Ti<sub>3</sub>AlC(001)/m-HfO<sub>2</sub>(001)/Ti<sub>3</sub>AlC(001) stack, model's 12 O atoms bonded to two Hf and one Ti in the monoclinic HfO2(001) in a stack by PBEsol on r2SCAN geometries (remark: atoms' shifts narrowly missed their lab check; one small model of the interface; the stack's own moments are left out; the shift's zero is unsure by a few tenths of an eV) → mean ΔE<sub>B</sub>(O 1s) (initial state, relative to mean E<sub>B</sub> at 3–5.5 Å from the metal in monoclinic HfO<sub>2</sub>(001)) -0.18 eV, lowest initial-state ΔE<sub>B</sub>(O 1s) w.r.t. the mean E<sub>B</sub> of sites 3–5.5 Å from the metal in monoclinic HfO<sub>2</sub>(001) -0.40 eV, highest O 1s binding-energy shift in the initial-state approximation, referenced to the average 3–5.5 Å from the metal in monoclinic HfO<sub>2</sub>(001) 0.13 eV
hydrogen-passivated Si(100)-2×1 surface with a single H on every dimer atom, adsorbed product of the step Si-H* + SiH3(NiPr2) → Si-SiH3* + HNiPr2, coverage = 0.85/nm2 by r2SCAN on r2SCAN+rVV10 geometries (remark: the product may have lower forms) → change in vacuum level on adsorption (after minus before) 0.01 eV
amorphous In-Ga-Zn oxide (In:Ga:Zn = 1:3:6), Zn atom (bonded to 4 O; 3.79 Å from the defect) at an O vacancy (charge 0; the missing O was bonded to 4 Zn; nearest metals Zn at 1.6 Å, Zn at 1.7 Å, Zn at 1.8 Å, Zn at 1.9 Å and Zn at 2.7 Å) by LAK on r2SCAN geometries (remark: such values missed their lab check; a learned potential made the glass) → C_Q(⁶⁷Zn) -17.7 MHz
reaction NH<sub>3</sub>* + Cl* → NH<sub>2</sub>* + HCl* on Si-terminated NbSi<sub>2</sub>(10-12) by harmonic transition-state theory on r2SCAN+rVV10//rev-vdW-DF2 (remark: the same calculation in rev-vdW-DF2 missed its lab check on barriers) → log10 of the forward rate coefficient in s⁻¹ per surface site at 200 °C, for unit coverages of the reactants -0.9, log10 of the forward rate coefficient in s⁻¹ per surface site at 300 °C, for unit coverages of the reactants 1.6, log10 of the forward rate coefficient in s⁻¹ per surface site at 400 °C, for unit coverages of the reactants 3.3, log10 of the reverse rate constant in s⁻¹ at 300 °C, per site at unit coverages 7.3
free-standing SnO<sub>2</sub>(100) thin film (rutile, P42/mnm, 6 cation layers), uncapped, lattice free to relax in plane, pre-relaxation areas by r2SCAN+rVV10 (remark: the same calculation in HSE06 missed its lab check; the k-mesh can miss a band edge) → ionisation energy from the bulk band edge (mean of both faces) 8.48 eV
Al-substituting P at the [001] symmetric tilt Σ5 (310) grain boundary in CsCl-type NiAl, lowest-energy site, one solute atom per 0.78 nm² by r2SCAN → r<sub>min</sub>(P–Ni) measured from the solute 2.24 angstrom, r<sub>min</sub>(P–Al) measured from the solute 2.43 angstrom, Voronoi polyhedral volume of the P solute atom 11.9 Å³
non-crystalline InGaZnO<sub>4</sub>, In atom (bonded to 5 O and 1 H; to 6 O without the defect; 1.97 Å from the defect) at an O vacancy holding one H (charge +1; as H on metal; the missing O was bonded to 1 In and 2 Ga; nearest metals Ga at 1.9 Å, Ga at 2.1 Å, In at 2.3 Å, Zn at 2.8 Å and Zn at 3.1 Å) by HSE06 on r2SCAN geometries (remark: such values missed their lab check, which had only other elements; a learned potential made the glass; includes a lasting rearrangement of the glass) → QCC C_Q for In-115 -95 MHz
clean TiN(100) surface, surface Ti atom (bonded to 5 N, and to O of the adsorbate; 0.1 Å below the adsorbate-free surface's top heavy atom; one of 2 alike) beside intact adsorbed acetylacetone (enol), coverage = 0.86/nm2 by RPBE ΔSCF on r2SCAN+rVV10 geometries (remark: its lab check passed, but had no case like this; its calibration, in a metal, may not carry over) → Ti 2p3/2 core-electron binding energy (CEBE) from E<sub>F</sub> on a scale anchored to one measured line 455.00 eV
tetragonal lead(II) titanate (space group P4mm), C substituting for Pb, μ<sub>i</sub> = μ<sub>i</sub>(pure element) for every species by rev-vdW-DF2 with HSE06 band edges (remark: not checked against measurements) → defect formation energy at mid-gap 2.72 eV, stable charge state q at midgap E<sub>F</sub> 2 e
vapor-phase elimination of atomic Cl from SiCl<sub>2</sub>(OSiH<sub>3</sub>) to give SiCl(OSiH<sub>3</sub>) by CCSD(T)//ωB97X-D3(BJ) (remark: not checked against measurements) → bond dissociation energy (BDE) at 0 K 2.72 eV
magnesium- and zirconium-codoped wurtzite GaN, with 16.7% and 16.7% of cation sites occupied, respectively, (0001) growth plane, +2% biaxial strain, disorder represented by a single quasi-random Ga<sub>32</sub>Mg<sub>8</sub>Zr<sub>8</sub>N<sub>48</sub> supercell by PBEsol (remark: not checked against measurements) → k_t² 18.3 %
bare Mo(110) surface, MoCl5 adsorbed on a full inhibitor layer of pyridine (bound by pyridine → C5H4N* + ½ H2; 4.6 per nm²), supercell area 1.54 nm², p<sub>gas</sub> = 10 Pa by transition-state theory on r2SCAN+rVV10 (remark: not checked against measurements; each molecule is taken to wait as the bound ion; the adsorbed precursor is ionized, so this holds only at about one per cell; with estimated vibrations) → log10 θ<sub>eq</sub> of the intact molecule at 400 °C, neglecting reactions 0.0
amorphous In-Ga-Zn oxide (In:Ga:Zn = 4:1:1), In atom (bonded to 5 O; 3.91 Å from the defect) at an O vacancy (charge 0; the missing O was bonded to 2 In and 2 Ga; nearest metals Ga at 1.5 Å, Ga at 1.7 Å, In at 2.3 Å, In at 2.4 Å and Ga at 3.4 Å) by LAK on r2SCAN geometries (remark: such values missed their lab check, which had only other elements; a learned potential made the glass; the structure isn't a minimum in HSE06) → QCC C_Q for In-115 -235 MHz
polar dissociation of an isolated SiF(OH) molecule to Si(OH)⁺ and F⁻ by electron impact by PBE0-D3(BJ)//ωB97X-D3(BJ) (remark: not checked against measurements) → 0 K thermochemical threshold energy 9.87 eV
MgO (space group Fm-3m), Cr on Mg's site, in its lowest form at each charge by DD-r2SCAN (remark: not checked against measurements) → transition level ε(+2/+1) measured from the VBM 1.05 eV, pressure dependence of the (+2/+1) level above E<sub>V</sub>, d(E<sub>T</sub> − E<sub>V</sub>)/dP -9 meV/GPa, pressure coefficient of the depth of the (+2/+1) charge transition level below the conduction band edge 74 meV/GPa
polar orthorhombic (Pca21) Hf0.5Zr0.5O2 with Sr on 9.38% of the cation sites and compensating vacancies on 4.69% of the O sites, stress-free, one quasi-random Zr15Hf14Sr3O61 cell by HSE06 (remark: not checked against measurements) → calculated energy band gap (counting any defect levels) 5.2 eV
amorphous In-Ga-Zn-O (In:Ga:Zn = 5:1:6), Zn atom (neighbours O at 1.95, 2.07 and 2.17 Å; H at 1.65 Å; nearest metal Zn at 2.80 Å; 1.65 Å from the defect) at an O vacancy holding one H (charge 0; as H on metal; the missing O was bonded to 1 In and 3 Zn; nearest metals Zn at 1.9 Å, Zn at 2.0 Å, In at 2.2 Å, Zn at 2.2 Å and Zn at 3.1 Å) by HSE06 on r2SCAN geometries (remark: not checked against measurements; a learned potential made the glass; it may ionize in a larger cell; the isotropic part lacks core polarization; this form is never the stable one in HSE06) → contact hyperfine coupling to the Zn-67 nucleus 122 MHz, principal ⁶⁷Zn hyperfine coupling constant of smallest magnitude 114 MHz, ⁶⁷Zn hyperfine coupling A<sub>yy</sub> (intermediate-magnitude principal value) 116 MHz, principal ⁶⁷Zn hyperfine coupling constant of largest magnitude 137 MHz
MIM structure with a monoclinic HfO<sub>2</sub>(001) dielectric and TiN(111) electrodes, Hf atom (bonded to 4 O at 2.02 to 2.34 Å and 1 Ti at 2.87 Å; 2.6 Å into the monoclinic HfO2(001) from the electrode's outer plane) in a stack by PBEsol ΔSCF on r2SCAN geometries (remark: atoms' shifts narrowly missed their lab check; one small model of the interface; a final state screened by an electron from the metal, up to 1 eV under the poorly screened one; the oxide's binding energies are probably too high) → Hf 4f chemical shift with respect to HfF<sub>4</sub> vapour (solid's binding energy from the Fermi level, vapour's from the vacuum level) -9.51 eV
antipolar orthorhombic (Pbca) ZrO<sub>2</sub> doped with 18.8 cat.% Ge, 0 GPa, Zr<sub>26</sub>Ge<sub>6</sub>O<sub>64</sub> quasirandom supercell, single configuration by LDA (remark: not checked against measurements) → minimum pseudocubic lattice parameter 4.967 angstrom, pseudocubic lattice parameter b<sub>pc</sub>, with a<sub>pc</sub> ≤ b<sub>pc</sub> ≤ c<sub>pc</sub> 5.031 angstrom, longest pseudocubic lattice parameter 5.127 angstrom
bare Ru(0001), reaction Ru(tmm)(CO)3 → Ru(tmm)(CO)2* + CO* (Ru(tmm)(CO)3 = tricarbonyl(trimethylenemethane)ruthenium) at a full inhibitor layer of trimethoxy(propyl)silane (bound by Si(nPr)(OMe)3 → SiC6H15O3* + ½ H2; 1.9 per nm²), 1.57 nm² cell, gas at 10 Pa by transition-state theory on r2SCAN+rVV10 (remark: not checked against measurements; from a constrained structure, not a true saddle; the inhibitors move aside, over an unknown barrier; the top may be a constrained point on the way into the layer; with estimated vibrations) → log10 of the site-normalised net rate (s⁻¹) at 150 °C, parallel reactions not considered -9.5, log10 of the site-normalised net rate (s⁻¹) at 250 °C, parallel reactions not considered -8.0, log10 of the site-normalised net rate (s⁻¹) at 350 °C, parallel reactions not considered -7.0
slab model of the tetragonal HfO<sub>2</sub> (101) surface (P42/nmc, free-standing, 5 cation layers), NH<sub>3</sub> adsorbed on both surfaces at 1 per 45 Å² each, indexed to lattice parameters 3.6, 3.6 and 5.2 Å by r2SCAN on r2SCAN+rVV10 geometries (remark: not checked against measurements; it may have no barrier to the lower form; sensitive to the arrangement of H; only metastable) → absolute value of the vacuum-level discontinuity across the film 0.00 eV
wurtzite-type AlN(0001) capacitor with Ti-terminated TiN(111) electrodes at zero bias, 6 cation layers thick, rock-salt TiN strained to match the film, abrupt interfaces, single domain by r2SCAN+rVV10 (remark: the same calculation in HSE06 missed its lab check; the film is so thin that its interfaces distort its middle; sensitive to spin) → n-type SBH (polarization away from the interface) 2.13 eV, Schottky barrier for electrons Φ<sub>Bn</sub> (P toward the contact) 2.45 eV, E<sub>F</sub> − E<sub>V</sub> at the interface that the polarisation points away from 2.81 eV, hole SBH at the interface on the head side of the polarization vector 2.49 eV
gaseous TaF(OH)⁻, triplet, anion of: fluoro(hydroxo)tantalum by ωB97M-V//ωB97X-D3(BJ) (remark: the singlet is spin-contaminated, so the true gap is probably about twice this; a ground state's spin is unsure) → E(singlet) − E(triplet) 0.33 eV
Y<sub>3</sub>Ni<sub>6</sub>Ga<sub>2</sub> (space group Im-3m) by r2SCAN → a 8.851 angstrom
SiO<sub>2</sub>(101) (α-cristobalite, 4.9 single silanols/nm²), band of the C-H stretch of CH bonded to two C and Hf (5 modes per cell) at the reacting site after the step O-Hf(C5H5)(NMe2)2* → O-HfH(C5H5)(NMe2)* + MeN=CH2 (earlier: HfCp(NMe2)3 binds at O-H and loses NMe2 as HNMe2), 1.6 nm² surface cell by r2SCAN+rVV10 (remark: such values missed their lab check in r2SCAN+rVV10; the product may have lower forms) → intensity-weighted average harmonic wavenumber 3235 cm^-1, Morse-estimated fundamental ν<sub>01</sub> 3112 cm^-1, vibrational wavenumber in the harmonic approximation with hydrogen exchanged for deuterium 2402 cm^-1
β-ZrF<sub>4</sub>(100) slab with one ZrF<sub>4</sub> unit added, reaction Zr* + F* + C2H6(g) → Zr(C2H5)* + HF(g) at the added Zr atom (originally bonded to 6 F), 1.54 nm² supercell by HSE06-D3(BJ)//r2SCAN+rVV10 (remark: not checked against measurements) → ΔE of ligand uptake 1.95 eV
SiGe (F-43m) with a substitutional nitrogen concentration of 1.5×10²¹ cm⁻³ (6.25% of the silicon sublattice), long-range-ordered alloy, regularly spaced neutral dopants, constrained to the pristine r2SCAN cell, no SO coupling by r2SCAN (remark: not checked against measurements) → folding-corrected conduction band slope dE/dk relative to the undoped band's, at the energy one electron per dopant would fill up to 0.86, unfolded conduction band (CB) weight at the Fermi level for an electron density equal to the dopant density 66 %, nitrogen admixture in the conduction band at the level reached if each dopant gave one electron 8.6 %, percentage contribution of the replaced atom to the undoped conduction band, at the level it would fill to if each dopant gave one electron 3.0 %
bare (111) surface of cubic bixbyite In<sub>2</sub>O<sub>3</sub>, surface In atom (bonded to 4 O, and to Cl of the adsorbate; 0.8 Å below the adsorbate-free surface's top heavy atom) beside the adsorbed product of the step HfCl4 → HfCl3* + Cl*, coverage = 0.56/nm2 by PBEsol ΔSCF on r2SCAN+rVV10 geometries (remark: its lab check passed, but had no case like this; its calibration, in a metal, may not carry over; the product may have lower forms) → E<sub>B</sub>(In 3d5/2) (adsorbate-free surface E<sub>vac</sub> = 0, calibrated to one experimental line) 449.65 eV
a Si dangling bond (backed by two N and one O) near the interface of Si2N2O on Si(001), 3.5 Å into the amorphous Si2N2O from interface 1, total charge 0, reaction: Si-H + H′2 → Si-H′ + HH′ by HSE06 + transition-state theory with a kT/h prefactor (remark: one path at one site in one model; not checked against measurements) → log10 of the forward rate constant (s⁻¹) from the ZPE-corrected barrier at 125 °C -11.9, log10 of the forward rate constant (s⁻¹) from the ZPE-corrected barrier at 400 °C -1.5, zero-point-corrected log10 of the reverse reaction rate in s⁻¹ at 125 °C -19.8, zero-point-corrected log10 of the reverse reaction rate in s⁻¹ at 400 °C -6.2
gaseous Mg(EtCp)2, name: bis(ethylcyclopentadienyl)magnesium by ωB97M-V//ωB97X-D3(BJ) (remark: not checked against measurements; the ion is at best metastable) → EA_ad -0.40 eV, first VDE of the corresponding monoanion 0.79 eV
(0001)-oriented AlN with three-quarters of a monolayer of fluorine atoms, referenced to the topmost aluminum layer, Cl atom (in AlCl2; bonded to Al, and to Al of the surface) of reacted AlCl3 (split into AlCl2 (on Al and F) and Cl (on Al)), coverage = 1.00/nm2 by r2SCAN ΔSCF on r2SCAN+rVV10 geometries (remark: not checked against measurements; the slab has an unscreened polarization field; other products may be lower) → Cl 2p3/2 binding energy minus that of Cl bonded to Al in gaseous AlCl<sub>3</sub> -0.08 eV, initial-state contribution to the chlorine 2p3/2 chemical shift from chlorine bonded to aluminum in AlCl<sub>3</sub> vapour 1.27 eV, core-hole screening part of the Cl 2p3/2 CLS relative to Cl bonded to Al in an isolated AlCl<sub>3</sub> molecule -1.35 eV
organosilicate glass (SiCOH) with two methyl groups to three Si (modelled as Si27C18O45H54), reaction Si-O + CH3OH → Si-OCH3 + H-O of one molecule with one Si-O bond, at one 1.63 Å bond picked for a low transition state and for a low product, with the attacked Si bonded to 4 O, and the leaving O to 2 Si at an angle of 126° to the bond by r2SCAN+rVV10 (remark: this method missed its lab check on reaction energies; the glass is a bond-switching model) → Gibbs free energy of reaction at 25 °C with each gas at 1 bar 0.00 eV, Gibbs free energy of reaction at 400 °C with each gas at 1 bar 0.64 eV, Gibbs free energy of reaction at 900 °C with each gas at 1 bar 1.44 eV